DFT results

Calculations on an ordinary C–C bond carrying an added N atom near the interface of SiO2 on the polar surfaces of 4H-SiC (model 4) (in the 4H-SiC, 1.1 Å away from interface 1 with SiO2, Si face (0001)) with HSE06 hybrid DFT (remark: one site in one model; the defect moves or rebonds away from this site; not checked against measurements) yield an energy required to remove the N atom to a free neutral atom at fixed defect charge +2 of 4.59 eV, an energy required to remove the N atom to a free neutral atom at fixed defect charge -1 of 5.19 eV and an energy cost of removing the bound N as a free atom with E_F at the conduction band edge of 4H-SiC of 3.97 eV.
Calculations on V_O + N near the interface of a-Al2O3 on a-InGa3Zn2O8 (0.7 Å into the a-Al2O3 from interface 1) with HISS (remark: one site in one model; a lower state of another sort isn't counted; a lower structure may be missing; includes a wider rearrangement of the stack; an unsure charge correction; not checked against measurements) yield a binding energy of N relative to a free N atom (positive if bound), Fermi level at midgap of amorphous InGa3Zn2O8 of 1.63 eV.
Calculations on an O vacancy with added N near the interface of monoclinic HfO2(001) on amorphous SiO2 (defect depth 2.5 Å from interface 1, host m-HfO2) with HSE06 hybrid DFT (remark: one site in one model; includes a wider rearrangement of the stack; not checked against measurements) yield a binding energy (positive if bound) relative to a free N atom (Fermi level at the VBM of monoclinic HfO2) of 4.26 eV.
With HISS, we obtain for V_O + N near the interface of a-SiO2 on a-InGaZnO4 (2.2 Å into the a-InGaZnO4 from interface 1) (remark: one site in one model; a lower structure may be missing; the passivant doesn't stay bonded at the defect; includes a wider rearrangement of the stack; an unsure charge correction; not checked against measurements) a binding energy of N relative to a free N atom (positive if bound), Fermi level at the VBM of amorphous InGaZnO4 of 8.65 eV and a binding energy of N relative to a free N atom (positive if bound), Fermi level at midgap of amorphous InGaZnO4 of 3.33 eV.
With r2SCAN meta-GGA, we obtain for a normal Ge–Ge bond carrying an added N atom close to the Ge(001)/GeO2 interface (at a depth of 1.1 Å in the Ge from interface 1) (remark: one site in one model; not checked against measurements) an energy required to remove the N atom to a free neutral atom at fixed defect charge 0 of 3.49 eV.